DFT results

## trigonal Sn$_{2}$Cu$_{2}$YCa in P$\bar{3}$m1, trigonal
r²SCAN results
volume: 22.5 Å³ per atom

## orthorhombic CuNiYLa in Amm2, orthorhombic
r²SCAN results
calculated band gap: 0.00 eV

## cubic Au$_{3}$Er$_{3}$Sb$_{4}$ in I$\bar{4}$3d, cubic
r²SCAN results
elastic constant (C11): 147 GPa
elastic constant (C12): 61.4 GPa
elastic constant (C44): 44.1 GPa

## B82-Zr2Al in P63/mmc
r²SCAN results
field gradient Vzz (Al): 0.65 ×10²¹ V/m²
field gradient's asymmetry (Al): 0.00
quadrupole coupling size (Al): 2.30 MHz
highest NQR line (Al): 0.691 MHz

## Sr2GaSi3 in Fmmm
r²SCAN results
states at the Fermi level per eV per atom of its element (Sr 4d): 0.51
states at the Fermi level per eV per atom of its element (Ga 4s): 0.10
states at the Fermi level per eV per atom of its element (Ga 4p): 0.26
states at the Fermi level per eV per atom of its element (Si 3p): 0.23

## rhombohedral GaPb$_{2}$LiCl$_{6}$ in R3, rhombohedral
r2SCAN+rVV10 results
quadrupole coupling size (Ga): 2.78 MHz
highest NQR line (Ga): 1.39 MHz

## SrCdSn2Cl8 in P-1
r2SCAN+rVV10 results
volume: 28.6 Å³ per atom

## orthorhombic EuRbCl$_{3}$ in Pnma, orthorhombic
r2SCAN+rVV10 results
net moment: 1.40 μB per atom

## monoclinic Cu$_{2}$AsF$_{6}$ in C2/c, monoclinic
r2SCAN+rVV10 results
site moments (Cu): 0.42 μB

## triclinic C$_{16}$H$_{12}$Br$_{2}$CuN$_{8}$ in P$\bar{1}$, triclinic
r2SCAN+rVV10 results
effective density of valence states at 300 K: 4.9e+20 per cm³
distance to the next valence band of its spin: 0.46 eV
distance to the valence top of the other spin: 0.48 eV

## CsW3Br3Cl4 in P-31c
r2SCAN + SOC results
valence spin splitting: 0.00 meV
valence spin splitting coefficient α: 0.00 eV Å
conduction spin splitting: 0.00 meV
conduction spin splitting coefficient α: 0.00 eV Å

## rhombohedral Ba$_{4}$S$_{3}$ in R$\bar{3}$m, rhombohedral
r2SCAN+rVV10 results
shear modulus: 10.6 GPa
Young's modulus: 28.5 GPa
Poisson ratio: 0.34
density: 4.05 g/cm³
hydrostatic bulk modulus: 30.3 GPa
universal anisotropy index: 1.3